{"formula": "K₂Ni₂O₇Si₂", "sg": "P-31m", "case": "(10-10)-oriented surface", "xc": "r2SCAN meta-GGA", "ionization energy [eV]": 3.45}
{"formula": "Zr3GeO7", "sg": "C2/c", "case": "(100) surface", "xc": "r2SCAN meta-GGA", "ionization energy [eV]": 6.44}
{"formula": "N₂W", "sg": "P6₄22", "case": "(10-10)-oriented surface", "xc": "r2SCAN meta-GGA", "ionization energy [eV]": 6.32}
{"formula": "Ac₂Mo₃O₁₂", "sg": "C2/c", "case": "(010)-oriented surface", "xc": "r2SCAN meta-GGA", "ionization energy [eV]": 7.91}